Computed values

## FeEuGe3 (I4mm, tetragonal)
HSE06 results
DOS within ~0.2 eV of EF: 0.355 states/eV per atom
spin polarization near the Fermi level: -8.77 %
maximum local spin moment: 6.896 Bohr magnetons

## B2 AlTi (Pm-3m, cubic)
AM05+SOC results
DOS within ~0.2 eV of EF: 1.194 states/eV per atom

## LaScCu2 (P4/mmm), on the lattice of LaScZn2
HSE06 results
DOS within ~0.2 eV of EF: 0.711 states/eV per atom
average Fermi velocity: 4.948 10⁵ m/s

## W4TiSc (F-43m, cubic)
PBEsol+SOC results
DOS within ~0.2 eV of EF: 0.711 states/eV per atom

## Au6PdMg (I4/mmm, tetragonal)
HSE06 results
DOS within ~0.2 eV of EF: 0.260 states/eV per atom

## W3Ta2Nb (Amm2, orthorhombic)
AM05 results
DOS within ~0.2 eV of EF: 0.709 states/eV per atom

## Al5MoSc2 (I4mm, tetragonal)
PBEsol results
DOS within ~0.2 eV of EF: 0.481 states/eV per atom

## C15 Co2Nb, ε_biax = +1% in the (001) plane
r2SCAN results
DOS within ~0.2 eV of EF: 1.502 states/eV per atom
energy difference ΔE with respect to the unstrained lattice: 3.281 meV atom⁻¹
mean in-plane stress σ∥ (positive = tensile): 4.017 GPa

## Zn4YCd (P6/mmm, hexagonal), in the unit cell of MgYZn4
MS2 results
DOS within ~0.2 eV of EF: 0.431 states/eV per atom

## Mo2VN3 (R32, rhombohedral)
WC results
DOS within ~0.2 eV of EF: 0.505 states/eV per atom

## Zn3Ni2Ti3 (P-62m, hexagonal), in the unit cell of Ti3Ni2Au3
r2SCAN+rVV10 results
DOS within ~0.2 eV of EF: 0.779 states/eV per atom

## W2N (R-3m, rhombohedral), at 8 gigapascals
LDA results
DOS within ~0.2 eV of EF: 0.524 states/eV per atom
average Fermi velocity: 4.254 10⁵ m/s

## CoZn3N (P4/mmm, tetragonal), -2% [001] uniaxial strain
LDA results
DOS within ~0.2 eV of EF: 0.496 states/eV per atom
spin polarization near the Fermi level: 0.35 %
maximum local spin moment: 0.199 Bohr magnetons

## ZrHfCSe (P-6m2, hexagonal), in the unit cell of HfZrCS
HSE06 results
DOS within ~0.2 eV of EF: 0.139 states/eV per atom

## ZrTaNb (I4mm), on the lattice of TiTaNb
r2SCAN-L results
DOS within ~0.2 eV of EF: 1.478 states/eV per atom
average Fermi velocity: 3.563 10⁵ m/s

## CuV3 (Cmmm, orthorhombic), at 5 gigapascals
HSE06 results
DOS within ~0.2 eV of EF: 0.628 states/eV per atom
average Fermi velocity: 4.429 10⁵ m/s

## CoMn (Pm-3m, cubic)
HSE06 results
DOS within ~0.2 eV of EF: 0.824 states/eV per atom
spin polarization near the Fermi level: -70.58 %
maximum local spin moment: 4.017 Bohr magnetons

## Al4CuSi (R-3m, rhombohedral)
OFR2 results
DOS within ~0.2 eV of EF: 0.293 states/eV per atom

## InAlCd4Sr2Si2 (C2, monoclinic), at 0.5 gigapascals
LDA results
DOS within ~0.2 eV of EF: 0.232 states/eV per atom

## CuIr (I41/amd, tetragonal), in the unit cell of IrRh
LAK results
DOS within ~0.2 eV of EF: 0.992 states/eV per atom
average Fermi velocity: 2.718 10⁵ m/s

## Au2TiHf (P4mm, tetragonal), -2.25% (001) biaxial strain, out-of-plane dimension fixed
r2SCAN+D3(BJ)-ATM results
DOS within ~0.2 eV of EF: 0.463 states/eV per atom
average Fermi velocity: 4.777 10⁵ m/s
energy difference ΔE with respect to the unstrained lattice: 20.84 meV atom⁻¹
mean in-plane stress σ∥ (positive = tensile): -8.722 GPa

## rock-salt HfN, -1.2% [111] uniaxial strain
r2SCAN results
DOS within ~0.2 eV of EF: 0.291 states/eV per atom
average Fermi velocity: 11.17 10⁵ m/s
energy difference ΔE with respect to the unstrained lattice: 1.868 meV atom⁻¹
axial stress under uniaxial loading (tensile positive): -4.238 GPa

## Pt2Nb (Immm, orthorhombic)
HSEsol results
DOS within ~0.2 eV of EF: 0.397 states/eV per atom
average Fermi velocity: 8.222 10⁵ m/s

## AlFeGe (P4/nmm, tetragonal)
MS-PBEl results
DOS within ~0.2 eV of EF: 0.530 states/eV per atom

## Sn2TiMg5 (C222, orthorhombic)
LDA results
DOS within ~0.2 eV of EF: 0.653 states/eV per atom
spin polarization near the Fermi level: -2.07 %
maximum local spin moment: 0.428 Bohr magnetons

## CuAuCaSr (Amm2, orthorhombic)
r2SCAN results
DOS within ~0.2 eV of EF: 0.540 states/eV per atom
average Fermi velocity: 4.970 10⁵ m/s
direction-averaged Drude plasma frequency: 4.263 eV
direction-averaged resistivity scaling figure of merit (ρ0λ): 16.46 10⁻¹⁶ Ω m²

## GaCuNiLa (R3m, rhombohedral), -3% [1-100] uniaxial strain
r2SCAN+rVV10 results
DOS within ~0.2 eV of EF: 0.689 states/eV per atom
average Fermi velocity: 4.059 10⁵ m/s
energy difference ΔE with respect to the unstrained lattice: 6.564 meV atom⁻¹
axial stress under uniaxial loading (tensile positive): -3.823 GPa

## Pd5Sn (C2/m), +1.5% biaxial strain in the (010) plane
AM05 results
DOS within ~0.2 eV of EF: 0.756 states/eV per atom

## AlSrSi (P4/nmm, tetragonal), in the unit cell of CaAlSi
rev-vdW-DF2 results
DOS within ~0.2 eV of EF: 0.700 states/eV per atom

## InAu2Ta2 (I4/mmm, tetragonal)
BEEF-vdW results
DOS within ~0.2 eV of EF: 0.842 states/eV per atom

## Sc3Pd2Al3Si (P-62m)
r2SCAN results
DOS within ~0.2 eV of EF: 0.373 states/eV per atom

## Sn3AuBa (I4mm, tetragonal)
PBEsol results
DOS within ~0.2 eV of EF: 0.265 states/eV per atom